When Mg₄Zn₃ (P6₃/m, no. 176) is calculated with DFT-r2SCAN, the zinc 3d occupation number per atom is 10 and the occupied Zn 3d band center relative to the Fermi level is -7.66 eV. We ran DFT-r2SCAN on Sc₃Ga₂Al (Cmmm, no. 65) and found that its scandium 3d occupation number per atom is 2.0, its occupied Sc 3d band center relative to the Fermi level is -2.00 eV, its gallium 4s occupation number per atom is 1.2, its occupied Ga 4s band center relative to the Fermi level is -6.87 eV, its gallium 4p occupation number per atom is 2.4 and its occupied Ga 4p band center relative to the Fermi level is -2.78 eV. When Mg3Ga13 (Amm2) is calculated with DFT-r2SCAN, the gallium 4s occupation number per atom is 1.3, the occupied Ga 4s band center relative to the Fermi level is -5.45 eV, the gallium 4p occupation number per atom is 2.0 and the occupied Ga 4p band center relative to the Fermi level is -4.10 eV. When Tl₃La₂MnS₆ (C2/m, no. 12) is calculated with r2SCAN+rVV10, the thallium 6s occupation number per atom is 1.9, the thallium 6s band centre (filled states only, valence band top at zero) is -4.56 eV, the thallium 6p occupation number per atom is 1.0, the lanthanum 5d occupation number per atom is 1.7, the lanthanum 4f occupation number per atom is 0.2 and the lanthanum 4f band centre (filled states only, valence band top at zero) is -1.78 eV. We ran DFT-r2SCAN on VCrRh₆ (P-6m2, no. 187) and found that its vanadium 3d occupation number per atom is 3.8, its occupied V 3d band center relative to the Fermi level is -2.31 eV, its chromium 3d occupation number per atom is 4.9, its occupied Cr 3d band center relative to the Fermi level is -2.36 eV, its rhodium 4d occupation number per atom is 8.2 and its occupied Rh 4d band center relative to the Fermi level is -3.24 eV. When La₃V₂N₆ (I4/mmm, no. 139) is calculated with DFT-r2SCAN, the lanthanum 5d occupation number per atom is 1.4, the occupied La 5d band center relative to the Fermi level is -3.81 eV, the lanthanum 4f occupation number per atom is 0.2, the occupied La 4f band center relative to the Fermi level is -2.82 eV, the vanadium 3d occupation number per atom is 3.1 and the occupied V 3d band center relative to the Fermi level is -4.22 eV. When Ni₂CuAl (I4/mmm, no. 139) is calculated with DFT-r2SCAN, the nickel 3d occupation number per atom is 9.0, the occupied Ni 3d band center relative to the Fermi level is -1.91 eV, the copper 3d occupation number per atom is 9.7, the occupied Cu 3d band center relative to the Fermi level is -3.22 eV, the aluminum 3p occupation number per atom is 2.6 and the occupied Al 3p band center relative to the Fermi level is -4.12 eV. When C₄H₁₄B₅NO₁₁ (P-1, no. 2) is calculated with r2SCAN+rVV10, the carbon 2p occupation number per atom is 2.8, the carbon 2p band centre (filled states only, valence band top at zero) is -4.83 eV, the hydrogen 1s occupation number per atom is 0.6, the hydrogen 1s band centre (filled states only, valence band top at zero) is -5.47 eV, the boron 2p occupation number per atom is 1.1 and the boron 2p band centre (filled states only, valence band top at zero) is -5.35 eV. We ran DFT-r2SCAN on BaGaSnH (P3m1, no. 156) and found that its barium 5p occupation number per atom is 6.0, its barium 5p band centre (filled states only, valence band top at zero) is -13.69 eV, its gallium 4s occupation number per atom is 1.1, its gallium 4s band centre (filled states only, valence band top at zero) is -6.97 eV, its gallium 4p occupation number per atom is 2.3 and its gallium 4p band centre (filled states only, valence band top at zero) is -3.36 eV. When Ca₃Rh₂Pt₂Ge₄ (Immm, no. 71) is calculated with DFT-r2SCAN, the germanium 4p occupation number per atom is 3.1 and the occupied Ge 4p band center relative to the Fermi level is -3.31 eV. When MgPdP (P-62m, no. 189) is calculated with DFT-r2SCAN, the palladium 4d occupation number per atom is 9.3, the occupied Pd 4d band center relative to the Fermi level is -3.76 eV, the phosphorus 3p occupation number per atom is 4.3 and the occupied P 3p band center relative to the Fermi level is -3.99 eV. When ZnPt(CN)₄ (P4₂/mcm, no. 132) is calculated with DFT-r2SCAN, the zinc 3d occupation number per atom is 9.9, the zinc 3d band centre (filled states only, valence band top at zero) is -4.21 eV, the platinum 5d occupation number per atom is 8.5, the platinum 5d band centre (filled states only, valence band top at zero) is -1.74 eV, the carbon 2p occupation number per atom is 2.5 and the carbon 2p band centre (filled states only, valence band top at zero) is -2.96 eV.